With HSE06, we obtain for GaCrB2O6 (space group R-3) a largest on-site spin moment of 2.880 Bohr magnetons.
Calculations on Cd3BeSe4 (space group R3m) with GGA-PBEsol yield a conduction-band effective mass of 0.09 m0.
Calculations on VBaNaF6 (space group P312) (under biaxial strain of +0.5% in the (0001) plane) with r2SCAN+SOC yield a magnetization M of 0.22 μB per atom.
With MACE-MPA-0 (machine-learned potential), we obtain for FeWV (space group P4/nmm) an E_f of -0.06 eV/atom.
Calculations on rhombohedral barium metatitanate with DD-RSH-CAM yield a calculated electronic band gap of 5.07 eV. Measurements on BaTiO3 (phase not stated) find a band gap of 3.41 eV (polycrystal, thermal gap extrapolated to 0 K from high-temperature redox enthalpies, high-temperature equilibrium conductivity).
With GGA-PBEsol, we obtain for ZrBi2SnO6 (space group R3) a cell volume per atom of 15.0 Å3/atom.
Calculations on NiAs-type magnesium telluride (space group P6_3/mmc) ((0001)-plane biaxial strain: +4.5%, cell clamped out of plane) with LDA yield a m_h* (harmonic average over directions) of 0.217 m0, a strain energy per atom of 36.98 meV per atom and a mean in-plane normal stress in the tension-positive convention of 4.697 GPa.
With LDA, we obtain for AlRuCaBaO6 (space group F-43m) (remark: not the ground state) a density of states within about 0.2 eV of the Fermi energy of 0.563 states/eV per atom, a spin polarization near the Fermi level of -0.82 % and a largest on-site spin moment of 0.739 Bohr magnetons.
Calculations on TaCs2SBr5 (space group I4mm) with PET-OMAD-S (machine-learned potential) yield a cell volume per atom of 33.2 Å3/atom.
With r2SCAN+D3(BJ), we obtain for tantalum disulphide (TaS2) (space group Fmm2) (relaxed from Cmm2) a calculated electronic band gap of 0.00 eV.
Calculations on Ni2In-type calcium dihydride (initial space group Cmcm) with LDA yield an E − E(P63/mmc) of 0.00 meV per atom and a 50th-percentile optical transition energy of 4.845 eV.
Calculations on TlHgCsCl6 (space group P312) (+1% strain applied along the [11-20] axis) with HSE06 yield a conduction-band effective mass of 0.85 m0.
With WC, we obtain for copper aluminium disulphide (CuAlS2) (space group P4_2/m) (remark: doubtful: it relaxed to a cell whose proportions differ from the given one's by over 8%) a second-order elastic constant C13 of 5.48 GPa, a second-order elastic constant C33 of 72.21 GPa, a second-order elastic constant C44 of 3.01 GPa, a ν (Hill average) of 0.321, a longitudinal sound velocity v_l (polycrystalline) of 3.254 km s⁻¹ and a v_t (polycrystal) of 1.671 km s⁻¹.
Calculations on Hg2Mg2Se3S (space group Pm) with SevenNet-0 (machine-learned potential) yield an E_f of -0.71 eV/atom.
Calculations on MnFe (space group Cmme) with revTPSS yield a magnetization M of 1.50 μB per atom.
Calculations on Mo2WSe6 (space group P-6m2) (under biaxial strain of -1.5% in the (0001) plane) with DD-r2SCANH yield a calculated electronic band gap of 1.59 eV.